Calculated properties

[r²SCAN on HSE06 geometries] hexagonal lanthanum sesquioxide, Al(La)-V(O) associate, charge -2, spin 1, on the O site with 4 La at a mean 2.39 Å, about C1 symmetry, nucleus: La with 6 O at 2.38 to 2.85 Å, 3.92 Å from the atom with the most spin (remark: hardly checked against measurements for such a metal; the ground state is unsure; probably depends on the cell's size; the orbital term is left out, and may be large; the isotropic part lacks core polarization): isotropic ¹³⁹La hyperfine coupling a = 44.0 MHz, axial ¹³⁹La hyperfine coupling b (A∥ = a + 2b) = 6.78 MHz
[hybrid DFT (HSE06)] m-hafnium(IV) oxide, La(Hf)-Sn(Hf) associate, charge 0, spin 1/2, about C1 symmetry, nucleus: La with 7 O at 2.23 to 2.48 Å, part of the defect, 4.45 Å from the atom with the most spin (remark: the isotropic part lacks core polarization): isotropic ¹³⁹La hyperfine coupling a = 86.9 MHz, axial ¹³⁹La hyperfine coupling b (A∥ = a + 2b) = 24.0 MHz
[PBEsol on HSE06 geometries] α-Al2O3 (R-3c), La on Al's site next to Y on Al's site, charge +1, spin 1/2, about C1 symmetry, nucleus: La with 10 O at 2.15 to 3.01 Å, part of the defect, 4.1 Å from the atom with the most spin (remark: the isotropic part lacks core polarization): isotropic ¹³⁹La hyperfine coupling a = -6.73 MHz, axial ¹³⁹La hyperfine coupling b (A∥ = a + 2b) = 72.2 MHz
[r²SCAN on HSE06 geometries] zircon (ZrSiO4), La(Zr)-N(O) associate, charge 0, spin 1, about Cs symmetry, nucleus: La with 7 O at 2.30 to 2.47 Å and 1 N at 2.67 Å, part of the defect, 2.67 Å from the atom with the most spin (remark: the ground state is unsure; the isotropic part lacks core polarization): isotropic ¹³⁹La hyperfine coupling a = 20.9 MHz, axial ¹³⁹La hyperfine coupling b (A∥ = a + 2b) = 19.5 MHz
[PBEsol on HSE06 geometries] hafnium zirconate (Pc, no. 7), Ga(Hf)-La(Zr) associate, polar orthorhombic phase, Hf and Zr in alternate (001) planes, charge -1, spin 1/2, about C1 symmetry, nucleus: La with 8 O at 2.32 to 2.78 Å, part of the defect, 4.43 Å from the atom with the most spin (remark: this charge is never the stable one; the isotropic part lacks core polarization): isotropic ¹³⁹La hyperfine coupling a = 42.8 MHz, axial ¹³⁹La hyperfine coupling b (A∥ = a + 2b) = 26.1 MHz